1. near-interface Ge vacancy in SiO2/Si0.75Ge0.25(001) (Si0.75Ge0.25 pseudomorphic to Si), 6.1 Å into the Si0.75Ge0.25 from interface 2, at a site bonded to 1 Ge + 3 Si: r2SCAN (remark: one site in one model; one charge is only metastable; a nearby site is lower; a lower state of another sort isn't counted; not converged with the cell's size; the same calculation in HSE06 missed its lab check) transition level above valence band of Si0.75Ge0.25 (-1/-2) 0.60 eV